Computed values

| crystal | space group | theory | result |
|---|---|---|---|
| Sc6Bi3Sb2Te | #12 | r²SCAN+rVV10 | reflectance (λ = 450 nm) 46 %; reflectance (λ = 550 nm) 43 %; reflectance (λ = 633 nm) 43 %; reflectance (λ = 650 nm) 43 % |
| ScAu2Zn2Ga | #164 | r²SCAN | elastic stiffness constant C11 168 GPa; elastic stiffness constant C12 99.3 GPa; elastic stiffness constant C13 68.4 GPa; elastic stiffness constant C33 141 GPa; elastic stiffness constant C44 1.7 GPa; elastic stiffness constant C14 2.6 GPa |
| Ni3Al2B2 | #65 | r²SCAN | position of the reflectivity dip 620 nm; reflectivity at the dip 40 % |
| MgNi6Sn6 | #191 | r²SCAN | unscreened Drude plasma energy 3.74 eV; smallest principal Drude plasma energy ħω_p 3.11 eV; lowest plasmon excitation energy 15.44 eV; fraction of incident sunlight absorbed by an opaque specimen 43 %; daylight transmission at 10 nm thickness 26 %; width of the hyperbolic region 0.00 eV |
| C7H17Cl3NOTa | P-1 | r²SCAN+rVV10 | E_above_hull 92 meV per atom; cohesive energy 4.27 eV/atom; ρ 2.17 g/cm^3; formation energy with SOC -0.480 eV/atom |
| YRh2B2 | #139 | r²SCAN | ωp 5.06 eV; rms Fermi velocity ⟨v_F²⟩^(1/2) 7.30 ×10⁵ m/s; resistivity–mean free path product (ρλ) 14.6 ×10⁻¹⁶ Ω m²; plasma frequency along the direction where it is lowest 4.52 eV; highest plasma frequency ωp in any direction 5.98 eV; resistivity–mean free path product along the best axis 11.0 ×10⁻¹⁶ Ω m² |
| Sr2RuSbO6 | #14 | r²SCAN | elastic stiffness constant C46 7.6 GPa |
| LaMgCo2Ge2 | #99 | r²SCAN | Mg quadrupolar coupling constant CQ (absolute value) 0.261 MHz; position of the highest-frequency peak in the magnesium NQR spectrum 0.078 MHz; principal EFG component Vzz at the Co site 1.55 ×10²¹ V/m²; ηQ(Co) 0.30; Co quadrupolar coupling constant CQ (absolute value) 15.7 MHz; position of the highest-frequency peak in the cobalt NQR spectrum 3.34 MHz |
| ZrPdCu2 | #59 | r²SCAN | CIE L* 77; CIELAB a* 0.00; b* coordinate in CIELAB colour space 0.00; chroma C* 1 |
| BaPd2Zn5 | Immm | r²SCAN | width of the hyperbolic region 0.00 eV; interband ε2 averaged over 800–2500 nm 52 |
| LaGaSi2 | P-3m1 | r²SCAN | ωp 3.79 eV; rms Fermi velocity ⟨v_F²⟩^(1/2) 5.58 ×10⁵ m/s; resistivity–mean free path product (ρλ) 21.9 ×10⁻¹⁶ Ω m²; plasma frequency along the direction where it is lowest 2.11 eV; highest plasma frequency ωp in any direction 4.39 eV; resistivity–mean free path product along the best axis 16.9 ×10⁻¹⁶ Ω m² |
| Pd3Pt3Ag2 | #12 | r²SCAN | interband ε2 at 0.5 eV 140; interband ε2 at 0.75 eV 76; interband ε2 at 1 eV 53; interband ε2 at 1.25 eV 39; interband ε2 at 1.5 eV 30; interband ε2 at 2 eV 18 |
| Ti2ZnGa | #225 | r²SCAN | position of the reflectivity dip 420 nm; reflectivity at the dip 44 % |
| MnGa2F6 | #15 | r²SCAN+U | principal EFG component Vzz at the Mn site 1.81 ×10²¹ V/m²; ηQ(Mn) 0.96; Mn quadrupolar coupling constant CQ (absolute value) 14.5 MHz; position of the highest-frequency peak in the manganese NQR spectrum 3.85 MHz; principal EFG component Vzz at the Ga site -12.2 ×10²¹ V/m²; ηQ(Ga) 0.22 |
| BaAc2Tl3 | #123 | r²SCAN | CIE L* 85; CIELAB a* -2; b* coordinate in CIELAB colour space 6; chroma C* 6 |
| AgAuSn4 | I-4m2 | r²SCAN | avg. Bader charge (Ag) -0.30 e; avg. Bader charge (Au) -0.77 e; avg. Bader charge (Sn) 0.27 e |
| MgAu4Zn2Sn | #166 | r²SCAN | Sn 5p orbital occupancy per atom 3.0; DOS-weighted average of E − EF over occupied Sn 5p states -3.48 eV |
| Hf5FeCo4 | #123 | r²SCAN | magnetic moment 0.4 μB per atom |
| TiHSeBr | #160 | r²SCAN+rVV10 shifted to the HSE06 gap | refractive index in the long-wavelength limit 3.04; high-frequency dielectric constant ε∞ 9.24; refractive index at a wavelength of 589 nm 3.86; long-wavelength birefringence 0.396; birefringence value (Δn) at λ = 589 nm 0.935; optical absorption edge at 1 μm⁻¹ (direct transitions only) 2.16 eV |
| BaRh2P2 | C2/c | r²SCAN | enthalpy of formation -1.1 eV/atom |
| TiPtAl | #194 | r²SCAN | avg. Bader charge (Ti) 1.40 e; avg. Bader charge (Pt) -3.16 e; avg. Bader charge (Al) 1.76 e |
| niobium oxide trifluoride | #71 | r²SCAN+rVV10 | volume per atom 13 Å³ per atom |
| Ba2MnTe3 | Pnma | r²SCAN+rVV10 | maximum integrated spin magnetization within an atomic sphere 4.30 μ_B; relative energy of the lowest-lying non-altermagnetic spin structure (lowest altermagnet taken as zero) -29 meV per magnetic atom |
| rubidium strontium orthophosphate | #62 | r²SCAN | hydrostatic pressure coefficient of the energy gap 108 meV/GPa; calculated dE_g/d ln V -6.94 eV; calculated slope of the minimum direct gap vs. ln(V/V0) -6.94 eV; B 64.2 GPa |